PBEsol with spin-orbit coupling gives an SnS-type monolayer of GeS in its polar form (doped by two symmetric gates, carriers at 300 K, atoms held fixed) (remark: not checked against measurements; rough if the carriers fill a light pocket) a Fermi level minus the valence band maximum with 10×10¹³ holes per cm² of -411 meV, a Fermi level minus the valence band maximum with 3×10¹³ holes per cm² of -142 meV, a Fermi level minus the valence band maximum with 1×10¹³ holes per cm² of -47 meV, a Fermi level minus the conduction band minimum with 1×10¹³ electrons per cm² of 98 meV and a Fermi level minus the conduction band minimum with 3×10¹³ electrons per cm² of 160 meV.
DFT-PBEsol predicts that an α-In2Se3-type monolayer of In2S3 in its polar form (the polar form is taken with its fourfold metal below and sixfold above, doped by two symmetric gates, carriers at 300 K, atoms held fixed) (remark: not checked against measurements; rough if the carriers fill a light pocket) has a Fermi level minus the valence band maximum with 10×10¹³ holes per cm² of -23 meV, a Fermi level minus the valence band maximum with 3×10¹³ holes per cm² of 20 meV, a Fermi level minus the valence band maximum with 1×10¹³ holes per cm² of 52 meV, a Fermi level minus the conduction band minimum with 1×10¹³ electrons per cm² of 87 meV and a Fermi level minus the conduction band minimum with 3×10¹³ electrons per cm² of 264 meV.